Simulation summary

| crystal | space group | functional | result |
|---|---|---|---|
| rhombohedral IrNi2La | R-3m | r²SCAN | electrons per atom (filled shells, La 5d) 2.1; band centre from the Fermi level (filled shells, La 5d) -2.87 eV; electrons per atom (filled shells, La 4f) 0.2; band centre from the Fermi level (filled shells, La 4f) -2.03 eV; electrons per atom (filled shells, Ni 3d) 8.8; band centre from the Fermi level (filled shells, Ni 3d) -2.10 eV |
| ZrSi2 | P6222 | r²SCAN | electrons per atom (filled shells, Zr 4d) 3.3; band centre from the Fermi level (filled shells, Zr 4d) -2.08 eV; electrons per atom (filled shells, Si 3p) 2.7; band centre from the Fermi level (filled shells, Si 3p) -3.01 eV |
| monoclinic In5Fe2Ti4 | P2/m | r²SCAN | electrons per atom (filled shells, In 5p) 2.3; band centre from the Fermi level (filled shells, In 5p) -3.19 eV |
| hexagonal Zr4GeC3 | P6_3/mmc | r²SCAN | electrons per atom (filled shells, Zr 4d) 2.8; electrons per atom (filled shells, Ge 4s) 1.5; band centre from the Fermi level (filled shells, Ge 4s) -8.69 eV; electrons per atom (filled shells, Ge 4p) 2.9; band centre from the Fermi level (filled shells, Ge 4p) -2.72 eV; electrons per atom (filled shells, C 2p) 3.3 |
| CaIn2S4 | Cmcm | r²SCAN | electrons per atom (filled shells, In 5s) 0.9; band centre from the valence band top (filled shells, In 5s) -5.82 eV; electrons per atom (filled shells, In 5p) 1.5; electrons per atom (filled shells, S 3p) 4.9; band centre from the valence band top (filled shells, S 3p) -1.86 eV |
| triclinic C15H13MnNO5 | P-1 | r²SCAN+rVV10 | electrons per atom (filled shells, N 2p) 2.1; band centre from the valence band top (filled shells, N 2p) -8.27 eV; electrons per atom (filled shells, H 1s) 0.6; band centre from the valence band top (filled shells, H 1s) -6.90 eV; electrons per atom (filled shells, Mn 3d) 5.2; band centre from the valence band top (filled shells, Mn 3d) -1.92 eV |
| monoclinic C7H2ClF3O2 | P2_1/c | r²SCAN+rVV10 | electrons per atom (filled shells, C 2p) 2.4; band centre from the valence band top (filled shells, C 2p) -5.55 eV; electrons per atom (filled shells, H 1s) 0.5; band centre from the valence band top (filled shells, H 1s) -6.77 eV; electrons per atom (filled shells, O 2p) 4.6; band centre from the valence band top (filled shells, O 2p) -4.00 eV |
| Sc4Ti2C3S3 | C2/c | r²SCAN | electrons per atom (filled shells, Sc 3d) 1.8; electrons per atom (filled shells, Ti 3d) 2.7; band centre from the Fermi level (filled shells, Ti 3d) -2.99 eV; electrons per atom (filled shells, C 2p) 3.5; band centre from the Fermi level (filled shells, C 2p) -2.73 eV; electrons per atom (filled shells, S 3p) 4.8 |
| orthorhombic CdRb2SiS4 | Fddd | r²SCAN+rVV10 | electrons per atom (filled shells, Rb 4p) 6.0; band centre from the valence band top (filled shells, Rb 4p) -10.72 eV; electrons per atom (filled shells, Cd 4d) 10; band centre from the valence band top (filled shells, Cd 4d) -7.86 eV; electrons per atom (filled shells, Si 3p) 2.2; electrons per atom (filled shells, S 3p) 4.9 |
| monoclinic Ag7Te2Se2 | Cm | r²SCAN | electrons per atom (filled shells, Ag 4d) 9.8; band centre from the Fermi level (filled shells, Ag 4d) -4.00 eV; electrons per atom (filled shells, Te 5s) 1.9; band centre from the Fermi level (filled shells, Te 5s) -11.24 eV; electrons per atom (filled shells, Te 5p) 4.7; band centre from the Fermi level (filled shells, Te 5p) -2.56 eV |
| tetragonal EuLaTe4 | P4mm | r²SCAN+rVV10 | electrons per atom (filled shells, Te 5s) 1.7; band centre from the Fermi level (filled shells, Te 5s) -10.87 eV; electrons per atom (filled shells, Te 5p) 4.3; band centre from the Fermi level (filled shells, Te 5p) -2.50 eV |
| monoclinic Zn3Rh2Sr4 | C2/m | r²SCAN | electrons per atom (filled shells, Rh 4d) 9.0; band centre from the Fermi level (filled shells, Rh 4d) -1.96 eV; electrons per atom (filled shells, Zn 3d) 10; band centre from the Fermi level (filled shells, Zn 3d) -7.15 eV |
| Cs3CrS3 | Cmce | r²SCAN+rVV10 | electrons per atom (filled shells, Cs 5p) 6.0; band centre from the valence band top (filled shells, Cs 5p) -9.29 eV; electrons per atom (filled shells, Cr 3d) 4.7; band centre from the valence band top (filled shells, Cr 3d) -2.47 eV; electrons per atom (filled shells, S 3p) 5.1; band centre from the valence band top (filled shells, S 3p) -2.61 eV |
| cubic InFe4Nb | F-43m | r²SCAN | electrons per atom (filled shells, In 5p) 2.7; band centre from the Fermi level (filled shells, In 5p) -3.63 eV |
| tetragonal Sn4Cu2TiZr | P4mm | r²SCAN | electrons per atom (filled shells, Sn 5s) 1.4; band centre from the Fermi level (filled shells, Sn 5s) -7.70 eV; electrons per atom (filled shells, Sn 5p) 2.9; band centre from the Fermi level (filled shells, Sn 5p) -3.28 eV |
| tetragonal Sr11Ba | P4/mmm | r²SCAN | electrons per atom (filled shells, Ba 5p) 6.0; band centre from the Fermi level (filled shells, Ba 5p) -14.75 eV |
| monoclinic CuY3Ge3 | C2/m | r²SCAN | electrons per atom (filled shells, Ge 4p) 3.1; band centre from the Fermi level (filled shells, Ge 4p) -2.81 eV |
| orthorhombic Ga5AgSc6 | Cmmm | r²SCAN | electrons per atom (filled shells, Ga 4p) 2.5; band centre from the Fermi level (filled shells, Ga 4p) -2.50 eV |
| orthorhombic ZnAgLa | Imm2 | r²SCAN | electrons per atom (filled shells, La 5d) 2.6; band centre from the Fermi level (filled shells, La 5d) -1.90 eV; electrons per atom (filled shells, La 4f) 0.2; band centre from the Fermi level (filled shells, La 4f) -1.36 eV; electrons per atom (filled shells, Ag 4d) 9.7; band centre from the Fermi level (filled shells, Ag 4d) -5.17 eV |
| Sc3Zn9Al2 | Immm | r²SCAN | electrons per atom (filled shells, Sc 3d) 2.2; band centre from the Fermi level (filled shells, Sc 3d) -1.65 eV; electrons per atom (filled shells, Zn 3d) 9.9; band centre from the Fermi level (filled shells, Zn 3d) -7.63 eV; electrons per atom (filled shells, Al 3p) 3.4; band centre from the Fermi level (filled shells, Al 3p) -3.44 eV |
| hexagonal ordered PtIn0.5Al0.5 | P6_3/mmc | r²SCAN | electrons per atom (filled shells, Al 3p) 2.0; band centre from the Fermi level (filled shells, Al 3p) -4.58 eV |
| triclinic C15H13ClNO2PSe | P-1 | r²SCAN+rVV10 | electrons per atom (filled shells, O 2p) 4.6; band centre from the valence band top (filled shells, O 2p) -4.19 eV; electrons per atom (filled shells, N 2p) 3.6; band centre from the valence band top (filled shells, N 2p) -5.37 eV; electrons per atom (filled shells, Se 4p) 4.5; band centre from the valence band top (filled shells, Se 4p) -0.80 eV |
| ZnNiAlO4 | C2/c | r²SCAN+U | electrons per atom (filled shells, O 2p) 5.2; band centre from the valence band top (filled shells, O 2p) -3.76 eV |
| cubic Pd6Mg2H | Fm-3m | r²SCAN | electrons per atom (filled shells, Pd 4d) 9.5; band centre from the Fermi level (filled shells, Pd 4d) -2.58 eV; electrons per atom (filled shells, H 1s) 1.1; band centre from the Fermi level (filled shells, H 1s) -7.11 eV |
| LaNi5B2 | Immm | r²SCAN | electrons per atom (filled shells, La 5d) 2.4; band centre from the Fermi level (filled shells, La 5d) -3.20 eV; electrons per atom (filled shells, La 4f) 0.2; band centre from the Fermi level (filled shells, La 4f) -2.20 eV; electrons per atom (filled shells, Ni 3d) 8.8; band centre from the Fermi level (filled shells, Ni 3d) -2.23 eV |
| C18H11IN2O | P-1 | r²SCAN+rVV10 | electrons per atom (filled shells, C 2p) 2.7; band centre from the valence band top (filled shells, C 2p) -5.12 eV; electrons per atom (filled shells, H 1s) 0.7; band centre from the valence band top (filled shells, H 1s) -6.15 eV; electrons per atom (filled shells, O 2p) 4.6; band centre from the valence band top (filled shells, O 2p) -3.32 eV |
| tetragonal FeMoBaP2 | I-4m2 | r²SCAN | electrons per atom (filled shells, P 3p) 4.0; band centre from the Fermi level (filled shells, P 3p) -3.92 eV |
| monoclinic MoVNbO6 | C2/c | r²SCAN+U | electrons per atom (filled shells, Nb 4d) 2.5; band centre from the valence band top (filled shells, Nb 4d) -5.57 eV; electrons per atom (filled shells, V 3d) 3.1; band centre from the valence band top (filled shells, V 3d) -2.66 eV; electrons per atom (filled shells, Mo 4d) 3.7; band centre from the valence band top (filled shells, Mo 4d) -4.12 eV |
| Ba2YZn6 | P6/mmm | r²SCAN | electrons per atom (filled shells, Ba 5p) 6.0; band centre from the Fermi level (filled shells, Ba 5p) -13.60 eV; electrons per atom (filled shells, Y 4d) 2.4; band centre from the Fermi level (filled shells, Y 4d) -1.84 eV; electrons per atom (filled shells, Zn 3d) 10; band centre from the Fermi level (filled shells, Zn 3d) -7.32 eV |
| orthorhombic Ti2Co2La3SrO12 | C222 | r²SCAN+U | electrons per atom (filled shells, La 5d) 1.1; band centre from the Fermi level (filled shells, La 5d) -3.84 eV; electrons per atom (filled shells, La 4f) 0.2; band centre from the Fermi level (filled shells, La 4f) -2.69 eV; electrons per atom (filled shells, Co 3d) 6.9; band centre from the Fermi level (filled shells, Co 3d) -4.22 eV |
| CaPdZn2Ga | Imm2 | r²SCAN | electrons per atom (filled shells, Pd 4d) 9.5; band centre from the Fermi level (filled shells, Pd 4d) -3.18 eV; electrons per atom (filled shells, Zn 3d) 10; band centre from the Fermi level (filled shells, Zn 3d) -7.48 eV; electrons per atom (filled shells, Ga 4s) 1.5; band centre from the Fermi level (filled shells, Ga 4s) -6.53 eV |
| tetragonal SnIn3Ag12 | P4/mmm | r²SCAN | electrons per atom (filled shells, Ag 4d) 9.8; band centre from the Fermi level (filled shells, Ag 4d) -5.08 eV; electrons per atom (filled shells, In 5s) 1.4; band centre from the Fermi level (filled shells, In 5s) -5.96 eV; electrons per atom (filled shells, In 5p) 2.5; band centre from the Fermi level (filled shells, In 5p) -3.35 eV |